[DFT (LDA)] NiGaF6 (R-3), (10-10) surface, 7.1 Å film: magnetic moment = 0.23 μB/atom
[DFT-HSE06] CsNa2F3 (Immm), (010) surface, 11.4 Å film: surface energy = 0.28 J/m2
[HISS] KLiS (P4/nmm, no. 129), (100) surface, t_film = 17.1 Å: calculated band gap = 3.78 eV
[DFT-HSE06] Hg3Zn3S2Se4 (P3m1, no. 156), neutral sulfur monovacancy (next to 4 Hg), 48-atom supercell: mean outward shift of the defect site's first shell of neighbours = -0.213 Å, largest shift of a host atom = 1.647 Å
[DFT-PBEsol] TiNb2Co4Ag (C2/m): volume = 13.3 Å³/atom
[DFT-r2SCAN] V2IrTe6 (C2/m, no. 12), (010) surface, t_film = 4.0 Å: work function = 5.12 eV
[DFT-HSE06] Sc5Co2 (C2/c, no. 15), (001) surface, t_film = 6.3 Å: calculated band gap = 0.00 eV
[HISS] ZrTiGe (I4/mmm, no. 139): calculated band gap = 0.00 eV